DFT results

Q: What does LDA on r2SCAN+rVV10 geometries give for a free-standing (101) film of 6 cation layers cut from tetragonal (P42/nmc) HfO2 (indexed on a 3.6 × 3.6 × 5.2 Å cell, bare, doped with 2 In for Hf and 1 O vacancy per 45 Å² cell, dopants in the outermost cation layer) (remark: the same calculation in r2SCAN+rVV10 missed its lab check; includes the doped film's leaving its phase; the doped film is only metastable with the dopants in the middle; includes a rearrangement of a face with the dopants in the middle)?
A: The segregation energy per In atom from the film center, negative if favored is -0.978 eV per In.